Calculated properties

| formula | symmetry | system | method | remark | core-level Ta 4f binding-energy shift (relative to Ta on Zr's site at charge +1) [eV] | initial-state part of the Ta 4f shift (relative to Ta on Zr's site at charge +1) [eV] | final-state (screening) part of the Ta 4f shift (relative to Ta on Zr's site at charge +1) [eV] |
|---|---|---|---|---|---|---|---|
| monoclinic ZrO$_2$ | P2$_1$/c, no. 14 | native oxygen interstitial adjacent to a tantalum atom occupying a zirconium lattice site, charge -1, atom: Ta with 8 O at 1.97 to 2.44 Å, part of the defect | r2SCAN ΔSCF | such values missed their lab check, which had only other elements; the frozen core may make Ta's shifts 10 to 20% too large | -0.64 | -0.57 | -0.07 |